Simulation summary

formula; space group; case; theory; cell volume per atom [Å^3/atom]
Co2FeLa; R-3m, No. 166; -; r²SCAN; 18.4
AlCuNiTi; P-6m2, No. 187; -; optB88-vdW; 13.7
ordered HgS0.5Te0.5; P-4m2, No. 115; (001) biaxial strain, ε = +3%; r2SCAN+rVV10; 30.5
InN6Sc4Y; C2/m, No. 12; -; r²SCAN; 12.2